According to DFT (r2SCAN), the trigonal yttrium oxide fluoride (0001) surface has a VBM depth below vacuum of 6.7 eV.
According to DFT (r2SCAN), the (001) surface of orthorhombic CaTiO3 (Pnma) has a VBM depth below vacuum of 6.4 eV.
At the r2SCAN+rVV10 level, the CsGeH3 (0 0 1) surface (P2_1/m) shows a VBM depth below vacuum of 4.3 eV.
According to r2SCAN+rVV10, the PbSnS3 (0 0 1) surface (Pnma) has a VBM depth below vacuum of 5.7 eV.
At the r2SCAN+rVV10 level, the (0 1 0) surface plane of gallium oxide chloride (GaOCl) (Pca2_1) shows a VBM depth below vacuum of 8.3 eV.
At the DFT (r2SCAN) level, the Pb4TiSn2TeO13 (0 0 1) surface (P2_1) shows a VBM depth below vacuum of 6.6 eV.
At the DFT (r2SCAN) level, the Mg2AlF7 (2 0 -1) surface (C2/m) shows a VBM depth below vacuum of 9.5 eV.
At the DFT (r2SCAN) level, the (0 1 0) surface plane of cesium metatitanate (Cs2TiO3) (Cmce) shows a VBM depth below vacuum of 3.8 eV.